First-principles data

According to r2SCAN+rVV10 with HSE06 band edges, SrF2(111) (Fm-3m) deposited on SrZrO3(100) (Pm-3m), lattice match 3 has a valence band step from the substrate to the film of -3.44 eV and a conduction band step from the substrate to the film of 0.781 eV.

At the r2SCAN+rVV10 with HSE06 band edges level, BaZrO3(100) (Pm-3m) deposited on Ba2MgWO6(100) (Fm-3m) shows a valence band step from the substrate to the film of 0.626 eV and a conduction band step from the substrate to the film of 1.02 eV.

At the r2SCAN+rVV10 with HSE06 band edges level, BiOBr(001) (P4/nmm) deposited on TlInS2(0001) (P63/mmc) shows a valence band step from the substrate to the film of -3.14 eV and a conduction band step from the substrate to the film of -1.12 eV.

At the r2SCAN+rVV10 level, a TiC(100) (Fm-3m)/MoO3(100) (Pnma) stack (remark: this method failed a lab check: work of separation) shows a separation work of 0.616 J m-2.